Simulation summary

compound & functional & remark & result & measured \\
\hline
Ta–Si (100) interface & r2SCAN with HSE06 band edges & - & n-type Schottky barrier 0.366 eV; p-type Schottky barrier 0.753 eV & Ta on Si: Schottky barrier for electrons 0.59 eV (n-type, approximate typical value, thin silicide layer forms at interface) \\
cubic TbHg (100) contact on rock-salt KF (100) & r2SCAN+rVV10 with HSE06 band edges & this method failed a lab check: a barrier's change between two metals on one substrate; 4f levels left out & n-type Schottky barrier 0.354 eV; p-type Schottky barrier 8.05 eV & - \\
C2/m Ni3Sn4(100) on P63mc AlN(10-10) & r2SCAN+rVV10 with HSE06 band edges & this method failed a lab check: a barrier's change between two metals on one substrate & n-type Schottky barrier 3.08 eV; p-type Schottky barrier 2.56 eV & - \\
interface between a-Ga2O3 and GaN & r2SCAN with hybrid band edges & a learned potential made the glass; this method failed a lab check: barrier for electrons & conduction-band offset ΔEc (Ga2O3 minus GaN) 0.447 eV & the interface of GaN with Ga2O3: conduction band offset 0.1 eV (Ga2O3's edge is the higher, polycrystalline Ga2O3, by oxidation, XPS Kraut method) \\